crystal; symmetry; case; theory; remark; result
Na2AgSbBr6; R3; neutral Br vacancy (site 2 of 2), 30-atom cell; PBEsol+SOC; -; "net magnetic moment of the simulation cell (spin only) 0.997 μ_B; largest on-site spin moment 0.313 μ_B; largest orbital moment magnitude on any atom 0.032 μ_B"
PbGaBO4; Pnma; neutral B vacancy, 28-atom cell; PBEsol; -; "net magnetic moment of the simulation cell (spin only) 2.995 μ_B; largest on-site spin moment 0.622 μ_B"
tetragonal O4 Sn2 Ti1; P42/mbc; H on the O site (HO) (next to 1 Sn and 2 Ti), 1 in every 16 substituted; v2-sregTM; -; "net magnetic moment of the simulation cell (spin only) 1.002 μ_B; largest on-site spin moment 0.422 μ_B"
monoclinic Hf1 Te8 V1 Zr2; P2/m; neutral Te monovacancy (v_{Te}) (site 1 of 4), simulation box of 24 atoms; HSE06+D3(BJ); -; "net magnetic moment of the simulation cell (spin only) 4.56 μ_B; largest on-site spin moment 2.370 μ_B"
BaLaNO; R3m; Sr substituting for La, 1 in 7; HSE06; doubtful; net magnetic moment of the simulation cell (spin only) 1 μ_B
monoclinic Al2 F2 K2 O3; C2/m; P on the O site (PO) (4-fold site), 1 in every 12 substituted; r2SCAN+D4; -; "net magnetic moment of the simulation cell (spin only) 1 μ_B; largest on-site spin moment 0.445 μ_B"
zinc-blende BN; -; Fe on the B site (FeB), 1 in every 27 substituted; revTPSS; -; "net magnetic moment of the simulation cell (spin only) 1 μ_B; largest on-site spin moment 0.828 μ_B"
tetragonal Bi1 Mn1 Na1; P4/nmm; neutral Bi monovacancy (VBi), simulation box of 24 atoms; PBEsol+SOC; doubtful; "net magnetic moment of the simulation cell (spin only) 0.342 μ_B; largest on-site spin moment 3.728 μ_B; largest orbital moment magnitude on any atom 0.111 μ_B"
hexagonal K3Bi; P63/mmc; Sn on the Bi site (SnBi), 1 in every 6 substituted; r²SCAN; -; net magnetic moment of the simulation cell (spin only) 1.093 μ_B
triclinic Ge1 K1 S5 Ta1; P-1; Mo on the Ta site (MoTa), 1 in every 6 substituted; r2SCAN+rVV10; -; "net magnetic moment of the simulation cell (spin only) 1 μ_B; largest on-site spin moment 0.612 μ_B"
Ba3Sc2Cu2O5S2; I4/mmm; Pd substituting for Cu, 1 in 4; HSE06; doubtful; "net magnetic moment of the simulation cell (spin only) 0.000 μ_B; largest on-site spin moment 0.000 μ_B"
monoclinic Ba1 Cr1 O6 Se1; C2; neutral O monovacancy (VO) (site 3 of 3), simulation box of 27 atoms; PBEsol; -; "net magnetic moment of the simulation cell (spin only) 3.999 μ_B; largest on-site spin moment 1.783 μ_B"
orthorhombic Cd8 S5 Se1 Te2; Pmm2; P on the Te site (PTe), 1 in every 4 substituted; PBEsol; doubtful: the moment doesn't fit the electron count, so bands are partly filled on this k-mesh; "net magnetic moment of the simulation cell (spin only) 0.667 μ_B; largest on-site spin moment 0.170 μ_B"
3R-CuAlO2; -; Fe on the Cu site (FeCu), 14.3% Fe doping; PBEsol; -; "net magnetic moment of the simulation cell (spin only) 3 μ_B; largest on-site spin moment 2.657 μ_B"
orthorhombic As1 Ca1 Mn2 N1; Cmcm; neutral antisite As on the N sublattice (AsN), simulation box of 30 atoms; PBEsol; -; "net magnetic moment of the simulation cell (spin only) 0.001 μ_B; largest on-site spin moment 1.780 μ_B"
rhombohedral Ba4 Ir1 O6; R-3c; Pt on the Ir site (PtIr), 1 in every 4 substituted; PBEsol; -; "net magnetic moment of the simulation cell (spin only) 3 μ_B; largest on-site spin moment 0.479 μ_B"
rhombohedral Ge2 N4 Zr1; R3m; Fe on the Ge site (FeGe) (3-fold site), 1 in every 8 substituted; LDA; -; "net magnetic moment of the simulation cell (spin only) 4 μ_B; largest on-site spin moment 3.030 μ_B"
cubic K1 O3 Ta1; Pm-3m; Ag on the Ta site (AgTa), 25% Ag doping; PBEsol; doubtful: the moment doesn't fit the electron count, so bands are partly filled on this k-mesh; "net magnetic moment of the simulation cell (spin only) 0.700 μ_B; largest on-site spin moment 0.087 μ_B"
tetragonal Al1 In1 Mg1 Te4; I-4; Ti on the In site (TiIn), 1 in every 5 substituted; LDA; -; "net magnetic moment of the simulation cell (spin only) 1.003 μ_B; largest on-site spin moment 0.848 μ_B"
triclinic Al2 As7 Ga1 In4; P1; neutral antisite Al on the As sublattice (AlAs) (site 7 of 7), simulation box of 28 atoms; PBEsol; doubtful; "net magnetic moment of the simulation cell (spin only) 0.288 μ_B; largest on-site spin moment 0.038 μ_B"
calcite-type FeBO3; -; neutral B monovacancy (VB), simulation box of 40 atoms; LDA+U; -; "net magnetic moment of the simulation cell (spin only) 3 μ_B; largest on-site spin moment 4.219 μ_B"
KLiRhF6; P312; neutral F vacancy, 27-atom cell; r²SCAN; -; "net magnetic moment of the simulation cell (spin only) 2 μ_B; largest on-site spin moment 0.593 μ_B"
monoclinic H4 K4 Mo5 O23 Se2; C2; N on the O site (NO) (site 1 of 24), 1 in every 46 substituted; PBEsol; -; "net magnetic moment of the simulation cell (spin only) 1 μ_B; largest on-site spin moment 0.315 μ_B"
orthorhombic Au6 Cu1 V1; Pmmm; Ag on the Cu site (Ag_{Cu}), 1 in every 4 substituted; r²SCAN; -; "net magnetic moment of the simulation cell (spin only) 0.000 μ_B; largest on-site spin moment 2.791 μ_B"
antiferroelectric NaCN; Pmmn; O on the N site (ON), 1 in every 16 substituted; r²SCAN; -; "net magnetic moment of the simulation cell (spin only) 1 μ_B; largest on-site spin moment 0.203 μ_B"
orthorhombic Mg3 O8 V2; Cmce; As on the O site (As_{O}) (site 1 of 3), 1 in every 16 substituted; MS-PBEl; -; "net magnetic moment of the simulation cell (spin only) 1 μ_B; largest on-site spin moment 0.352 μ_B"
Ba2UCoS6; Fm-3m; neutral U vacancy, 40-atom cell; HSE06; -; "net magnetic moment of the simulation cell (spin only) 0.014 μ_B; largest on-site spin moment 0.002 μ_B"
CaMgGe; P4/nmm; As substituting for Ge, 1 in 8; LDA; doubtful; "net magnetic moment of the simulation cell (spin only) 0.000 μ_B; largest on-site spin moment 0.000 μ_B"
HfSiO4; I41/amd; Au substituting for Si, 1 in 6; vdW-DF-C09; -; "net magnetic moment of the simulation cell (spin only) 1 μ_B; largest on-site spin moment 0.278 μ_B"
rhombohedral Li1 O6 Sc1 Ti2; R3; neutral antisite Li on the Sc sublattice (LiSc), simulation box of 40 atoms; PBEsol; -; "net magnetic moment of the simulation cell (spin only) 2 μ_B; largest on-site spin moment 0.218 μ_B"
CdO; I4/m; neutral Cd vacancy, 24-atom cell; LAK; -; "net magnetic moment of the simulation cell (spin only) 2 μ_B; largest on-site spin moment 0.696 μ_B"
NaMgLaWO6; C2/m; Sr substituting for Na, 1 in 4; MS-PBEl; doubtful: the moment doesn't fit the electron count, so bands are partly filled on this k-mesh; "net magnetic moment of the simulation cell (spin only) 0.788 μ_B; largest on-site spin moment 0.214 μ_B"